Within r2SCAN+rVV10, Mg2BN2Br in P-6m2 is found to have a ρ_calc of 2.96 g/cc, an E_compound − E_competing phases of 101 meV atom⁻¹ and an atomization energy per atom of 4.70 eV per atom. As measured, Mg2BN2Br (monoclinic) has a density of 3.004 g/cm³ (powder, X-ray density). V10Re3Fe3Sb2 in Pmm2 was studied in DFT-r2SCAN, where its ρ_calc equals 9.16 g/cc, its atomization energy per atom equals 5.13 eV per atom and its density of states at the Fermi energy equals 0.61 per eV per atom. Within DFT-r2SCAN, MgS in Pnma is found to have a ρ_calc of 2.02 g/cc, an E_compound − E_competing phases of 58 meV atom⁻¹ and an atomization energy per atom of 3.95 eV per atom. Experimentally, MgS (Fm-3m) has a density of 2.68 g/cm³ (pycnometry) and a cohesive energy of 185 kcal/mol (298 K). ScCoRuSi in F-43m was studied in DFT-r2SCAN, where its ρ_calc equals 7.37 g/cc, its E_compound − E_competing phases equals 99 meV atom⁻¹, its atomization energy per atom equals 5.56 eV per atom and its density of states at the Fermi energy equals 0.06 per eV per atom. Within DFT-r2SCAN, La2Y3Ge3 in P63/mcm is found to have a ρ_calc of 5.74 g/cc, an E_compound − E_competing phases of 58 meV atom⁻¹, an atomization energy per atom of 4.82 eV per atom and a density of states at the Fermi energy of 0.55 per eV per atom. Within DFT-r2SCAN, PbLu6Y5O18 in Pm is found to have a ρ_calc of 7.53 g/cc and an atomization energy per atom of 6.90 eV per atom. Within r2SCAN+rVV10, La3AlO in Pm-3m is found to have a ρ_calc of 6.04 g/cc, an E_compound − E_competing phases of -34 meV atom⁻¹, an atomization energy per atom of 5.34 eV per atom and a density of states at the Fermi energy of 0.48 per eV per atom. Within DFT-r2SCAN, PdCd in P4/mmm is found to have a ρ_calc of 10.75 g/cc, an E_compound − E_competing phases of -51 meV atom⁻¹, an atomization energy per atom of 3.05 eV per atom and a density of states at the Fermi energy of 0.23 per eV per atom. pyrochlore Dy2Ti2O7 was studied in DFT-r2SCAN, where its ρ_calc equals 6.89 g/cc and its E_compound − E_competing phases equals 13 meV atom⁻¹. When it is measured, the density is 6870 kg/m³. Cs3PbCl7 in P4/mbm was studied in r2SCAN+rVV10, where its ρ_calc equals 3.80 g/cc, its E_compound − E_competing phases equals 45 meV atom⁻¹ and its atomization energy per atom equals 3.09 eV per atom. Within r2SCAN+rVV10, TlNbF8 in P-1 is found to have a ρ_calc of 4.38 g/cc, an E_compound − E_competing phases of 49 meV atom⁻¹ and an atomization energy per atom of 4.41 eV per atom. PbHg3In2Te8 in P-4 was studied in r2SCAN+rVV10, where its ρ_calc equals 6.96 g/cc, its E_compound − E_competing phases equals 70 meV atom⁻¹ and its atomization energy per atom equals 2.43 eV per atom. Within DFT-PBEsol, Al5GeP4 in I-4m2 is found to have a ρ_calc of 2.61 g/cc, an E_compound − E_competing phases of 58 meV atom⁻¹ and a density of states at the Fermi energy of 0.08 per eV per atom. Within DFT-r2SCAN, ordered Mg0.6Hg0.4BeF4 in Fddd is found to have a ρ_calc of 4.63 g/cc, an E_compound − E_competing phases of 40 meV atom⁻¹ and an atomization energy per atom of 4.61 eV per atom. CdCO2I2 in P-1 was studied in r2SCAN+rVV10, where its ρ_calc equals 4.39 g/cc and its atomization energy per atom equals 3.96 eV per atom. Nb14CrB30 in P6/mmm was studied in DFT-r2SCAN, where its ρ_calc equals 6.74 g/cc, its E_compound − E_competing phases equals 6 meV atom⁻¹, its atomization energy per atom equals 6.93 eV per atom and its density of states at the Fermi energy equals 0.27 per eV per atom. Sm4Cd2PdPtO12 in R3 was studied in DFT-r2SCAN, where its ρ_calc equals 8.14 g/cc and its E_compound − E_competing phases equals 73 meV atom⁻¹. Pt5Al2Ge in Pbam was studied in DFT-r2SCAN, where its ρ_calc equals 15.40 g/cc, its E_compound − E_competing phases equals 95 meV atom⁻¹, its atomization energy per atom equals 5.63 eV per atom and its density of states at the Fermi energy equals 0.40 per eV per atom. MgGa2GeN4 in I-42m was studied in DFT-r2SCAN, where its ρ_calc equals 5.25 g/cc, its E_compound − E_competing phases equals 23 meV atom⁻¹ and its atomization energy per atom equals 4.45 eV per atom. Ba9Ge4O in I4/m was studied in DFT-r2SCAN, where its ρ_calc equals 5.03 g/cc, its E_compound − E_competing phases equals 31 meV atom⁻¹ and its atomization energy per atom equals 3.54 eV per atom. Within DFT-r2SCAN, Ca6Ni16Si7 in R3m is found to have a ρ_calc of 5.49 g/cc, an E_compound − E_competing phases of 65 meV atom⁻¹, an atomization energy per atom of 4.58 eV per atom and a density of states at the Fermi energy of 0.51 per eV per atom. HgGaS2Cl in I-42d was studied in r2SCAN+rVV10, where its ρ_calc equals 5.16 g/cc, its E_compound − E_competing phases equals 63 meV atom⁻¹ and its atomization energy per atom equals 2.92 eV per atom. Mg3Ag5 in Pmma (no spin) was studied in DFT-r2SCAN, where its ρ_calc equals 7.15 g/cc, its atomization energy per atom equals 2.59 eV per atom and its density of states at the Fermi energy equals 0.278 per eV per atom. Within DFT-r2SCAN, Li5Mo7Si4N18 in P3m1 is found to have a ρ_calc of 5.27 g/cc, an atomization energy per atom of 5.32 eV per atom and a density of states at the Fermi energy of 0.32 per eV per atom.